Simulation summary

Ta-doped InGaZnO4 (R3m, 11.1% of Zn sites substituted, 1.4×10²¹ cm⁻³), crystal with Ga and Zn in separate layers, periodic array of neutral dopants, at the undoped r2SCAN lattice, site symmetry m, no spin-orbit coupling | DFT (r2SCAN) (remark: not checked against measurements; another form is close in energy, and other methods may prefer it) | mean energy of the minority-spin Ta d level in the conduction band (above the valence band edge): 5.00 eV | bottom of the minority-spin Ta d level in the conduction band (above the valence band edge): 4.71 eV | top of the minority-spin Ta d level in the conduction band (above the valence band edge): 5.32 eV | filling of the minority-spin Ta d level in the conduction band: 0.0 % | share on Ta of the minority-spin Ta d level in the conduction band: 49 %